First-principles data

Y4SnBiN (Cmcm) by r2SCAN+rVV10 → Bi 6s electron count per atom (filled states) 1.6, Bi 6s-band center vs. EF (occupied states) -11.72 eV, Bi 6p electron count per atom (filled states) 3.8, Bi 6p-band center vs. EF (occupied states) -3.27 eV, N 2p electron count per atom (filled states) 4.1, N 2p-band center vs. EF (occupied states) -4.01 eV
Nd2NiGa12 (P4/nbm) by r2SCAN → Ga 4p electron count per atom (filled states) 2.1, Ga 4p-band center vs. EF (occupied states) -3.83 eV
CaCuGe3 (I4mm) by r2SCAN → Cu 3d electron count per atom (filled states) 9.7, Cu 3d-band center vs. EF (occupied states) -4.04 eV, Ge 4s electron count per atom (filled states) 1.6, Ge 4s-band center vs. EF (occupied states) -8.60 eV, Ge 4p electron count per atom (filled states) 3.0, Ge 4p-band center vs. EF (occupied states) -3.75 eV
Ba2Cu3As4 (Ibam) by r2SCAN → As 4p electron count per atom (filled states) 4.2, As 4p-band center vs. EF (occupied states) -3.14 eV
Sc4Zr (I4/m) by r2SCAN → Sc 3d electron count per atom (filled states) 1.8, Sc 3d-band center vs. EF (occupied states) -0.88 eV, Zr 4d electron count per atom (filled states) 3.4, Zr 4d-band center vs. EF (occupied states) -0.89 eV
C8H16N2O4 (P21) by r2SCAN+rVV10 → N 2p electron count per atom (filled states) 3.8, normalized first moment of the occupied N 2p projected density of states about the VBM -6.04 eV
La2MgAu4Al3 (P-4m2) by r2SCAN → Al 3p electron count per atom (filled states) 2.5, Al 3p-band center vs. EF (occupied states) -2.76 eV
BiP5O14 (Pnma) by r2SCAN → O 2p electron count per atom (filled states) 5.0, normalized first moment of the occupied O 2p projected density of states about the VBM -2.93 eV
Sm2Zr2O7 (Fd-3m) by r2SCAN → Sm 5d electron count per atom (filled states) 1.1, normalized first moment of the occupied Sm 5d projected density of states about the VBM -2.45 eV, Zr 4d electron count per atom (filled states) 1.7, normalized first moment of the occupied Zr 4d projected density of states about the VBM -2.93 eV, O 2p electron count per atom (filled states) 4.9, normalized first moment of the occupied O 2p projected density of states about the VBM -1.82 eV
C11H12CoN2O4 (P-1) by r2SCAN+rVV10 → C 2p electron count per atom (filled states) 2.6, normalized first moment of the occupied C 2p projected density of states about the VBM -5.75 eV, O 2p electron count per atom (filled states) 4.7, normalized first moment of the occupied O 2p projected density of states about the VBM -4.48 eV
BaNiIO6 (P312) by r2SCAN → Ba 5p electron count per atom (filled states) 5.9, normalized first moment of the occupied Ba 5p projected density of states about the VBM -11.12 eV, Ni 3d electron count per atom (filled states) 8.1, normalized first moment of the occupied Ni 3d projected density of states about the VBM -2.58 eV, I 5p electron count per atom (filled states) 1.4, normalized first moment of the occupied I 5p projected density of states about the VBM -7.08 eV
ZnAlF6 (R-3) by r2SCAN → Zn 3d electron count per atom (filled states) 9.7, Zn 3d-band center vs. EF (occupied states) -3.90 eV, Al 3p electron count per atom (filled states) 0.4, Al 3p-band center vs. EF (occupied states) -3.27 eV, F 2p electron count per atom (filled states) 5.6, F 2p-band center vs. EF (occupied states) -2.04 eV
CaMnOSe (Pca21) by r2SCAN → Mn 3d electron count per atom (filled states) 5.3, normalized first moment of the occupied Mn 3d projected density of states about the VBM -2.03 eV, O 2p electron count per atom (filled states) 5.3, normalized first moment of the occupied O 2p projected density of states about the VBM -4.08 eV, Se 4p electron count per atom (filled states) 5.4, normalized first moment of the occupied Se 4p projected density of states about the VBM -2.22 eV
BiZnF5 (P21/c) by r2SCAN → F 2p electron count per atom (filled states) 5.7, normalized first moment of the occupied F 2p projected density of states about the VBM -2.60 eV
Zr2OS3 (C2/m) by r2SCAN → Zr 4d electron count per atom (filled states) 2.2, normalized first moment of the occupied Zr 4d projected density of states about the VBM -3.49 eV, O 2p electron count per atom (filled states) 4.9, normalized first moment of the occupied O 2p projected density of states about the VBM -4.84 eV, S 3p electron count per atom (filled states) 4.6, normalized first moment of the occupied S 3p projected density of states about the VBM -2.53 eV
Cu3BrF4 (P-1) by r2SCAN+U → Cu 3d electron count per atom (filled states) 9.4, normalized first moment of the occupied Cu 3d projected density of states about the VBM -3.55 eV, Br 4p electron count per atom (filled states) 5.5, normalized first moment of the occupied Br 4p projected density of states about the VBM -3.54 eV, F 2p electron count per atom (filled states) 5.7, normalized first moment of the occupied F 2p projected density of states about the VBM -5.23 eV